Simulation summary

compound; symmetry; functional; result
LiIr; P-6m2; DFT (r2SCAN); "plasma frequency 7.15 eV; rms Fermi velocity 6.69 ×10⁵ m/s; resistivity times mean free path 8.00 ×10⁻¹⁶ Ω m²; lowest plasma frequency 0.51 eV; highest plasma frequency 8.75 eV; resistivity times mean free path along best axis 5.35 ×10⁻¹⁶ Ω m²"
RbAgC₂; P4/mmm; DFT (r2SCAN); volume 26.8 Å³ per atom
C19H19NS; P21; r2SCAN+rVV10; calculated least direct gap 3.16 eV
Ca2Ni3ZnGe4; P-4m2; DFT (r2SCAN); "plasma frequency 5.02 eV; rms Fermi velocity 6.04 ×10⁵ m/s; resistivity times mean free path 12.3 ×10⁻¹⁶ Ω m²; lowest plasma frequency 3.96 eV; highest plasma frequency 5.47 eV; resistivity times mean free path along best axis 10.4 ×10⁻¹⁶ Ω m²"